First-principles data

According to EAM (force field), tetragonal Co₄Pt₅ (space group I4/mmm, no. 139) (remark: without LO-TO splitting) has a maximum zone-center phonon frequency (no LO-TO splitting) of 223 cm⁻¹. According to GGA-PBEsol, tetragonal Cd₂SiO₄ (space group I4/mmm, no. 139) (same cell size and shape as Sr₂SiO₄) (remark: without LO-TO splitting) has a maximum zone-center phonon frequency (no LO-TO splitting) of 582 cm⁻¹.